Crystal, Space group, Theory, Remark, Result
MgAg2SiTe4, I-42m, r2SCAN and r2SCAN+rVV10, signs depend on the cell's orientation, ions' part of the Pockels coefficient (r63) -0.09 pm/V; ions' part of the Pockels coefficient (r41) 0.01 pm/V
LaCsP4O12, P21, DFT-r2SCAN, signs depend on the cell's orientation, ions' part of the Pockels coefficient (r43) 1.68 pm/V; ions' part of the Pockels coefficient (r32) 0.91 pm/V; ions' part of the Pockels coefficient (r12) -0.32 pm/V; ions' part of the Pockels coefficient (r41) 0.29 pm/V; ions' part of the Pockels coefficient (r22) 0.02 pm/V; ions' part of the Pockels coefficient (r63) 0.13 pm/V
Cd5TeS4, I-4m2, r2SCAN and r2SCAN+rVV10, signs depend on the cell's orientation, ions' part of the Pockels coefficient (r51) 1.00 pm/V; ions' part of the Pockels coefficient (r13) 0.92 pm/V
GeSi3O8, P3221, DFT-r2SCAN, signs depend on the cell's orientation, ions' part of the Pockels coefficient (r11) -0.06 pm/V; ions' part of the Pockels coefficient (r41) -0.15 pm/V
RhSbS, P213, DFT-r2SCAN, signs depend on the cell's orientation, ions' part of the Pockels coefficient (r41) 0.23 pm/V
melilite-type ZnSr2Ge2OS6, -, DFT-r2SCAN, signs depend on the cell's orientation, ions' part of the Pockels coefficient (r63) 0.34 pm/V; ions' part of the Pockels coefficient (r41) 0.30 pm/V
InAl2N3 (indium aluminum nitride), Cc, DFT-r2SCAN, signs depend on the cell's orientation, ions' part of the Pockels coefficient (r33) -0.95 pm/V; ions' part of the Pockels coefficient (r11) 0.71 pm/V; ions' part of the Pockels coefficient (r62) -0.69 pm/V; ions' part of the Pockels coefficient (r21) -0.69 pm/V; ions' part of the Pockels coefficient (r23) 0.51 pm/V; ions' part of the Pockels coefficient (r13) 0.51 pm/V
Ag2CdI4 (silver cadmium iodide), I-42m, r2SCAN and r2SCAN+rVV10, signs depend on the cell's orientation, ions' part of the Pockels coefficient (r41) 3.39 pm/V; ions' part of the Pockels coefficient (r63) 3.04 pm/V
Ca2ZnWN4 (calcium zinc tungsten nitride), Pmn21, DFT-r2SCAN, signs depend on the cell's orientation, ions' part of the Pockels coefficient (r33) 1.05 pm/V; ions' part of the Pockels coefficient (r23) -0.35 pm/V; ions' part of the Pockels coefficient (r42) -0.02 pm/V; ions' part of the Pockels coefficient (r13) -0.13 pm/V; ions' part of the Pockels coefficient (r51) -0.06 pm/V
In3ZrF7 (indium zirconium fluoride), P1, r2SCAN and r2SCAN+rVV10, signs depend on the cell's orientation, ions' part of the Pockels coefficient (r11) -12.7 pm/V; ions' part of the Pockels coefficient (r53) -8.41 pm/V; ions' part of the Pockels coefficient (r63) -5.87 pm/V; ions' part of the Pockels coefficient (r23) 5.49 pm/V; ions' part of the Pockels coefficient (r52) -4.97 pm/V; ions' part of the Pockels coefficient (r13) 4.28 pm/V
W3MoSe4S4, P3m1, r2SCAN and r2SCAN+rVV10, signs depend on the cell's orientation, ions' part of the Pockels coefficient (r33) 0.00 pm/V; ions' part of the Pockels coefficient (r22) -0.01 pm/V; ions' part of the Pockels coefficient (r51) 0.00 pm/V; ions' part of the Pockels coefficient (r13) 0.00 pm/V
Mg2ZnWN4 (magnesium zinc tungsten nitride), I-42m, DFT-r2SCAN, signs depend on the cell's orientation, ions' part of the Pockels coefficient (r41) 0.25 pm/V; ions' part of the Pockels coefficient (r63) -0.03 pm/V
Na4Ga3Si3O12Cl, P-43n, DFT-r2SCAN, signs depend on the cell's orientation, ions' part of the Pockels coefficient (r41) -0.19 pm/V
Ba2LaInS5 (barium lanthanum indium sulfide), Cmc21, r2SCAN and r2SCAN+rVV10, signs depend on the cell's orientation, ions' part of the Pockels coefficient (r23) -1.52 pm/V; ions' part of the Pockels coefficient (r51) 0.36 pm/V; ions' part of the Pockels coefficient (r13) 0.21 pm/V; ions' part of the Pockels coefficient (r33) -0.55 pm/V; ions' part of the Pockels coefficient (r42) -0.15 pm/V
CdBeTe2 (cadmium beryllium telluride), Pmc21, r2SCAN and r2SCAN+rVV10, signs depend on the cell's orientation, ions' part of the Pockels coefficient (r33) -0.28 pm/V; ions' part of the Pockels coefficient (r23) 0.54 pm/V; ions' part of the Pockels coefficient (r42) 0.12 pm/V; ions' part of the Pockels coefficient (r51) 0.52 pm/V; ions' part of the Pockels coefficient (r13) 0.03 pm/V
BiRhS, P213, DFT-r2SCAN, signs depend on the cell's orientation, ions' part of the Pockels coefficient (r41) 0.29 pm/V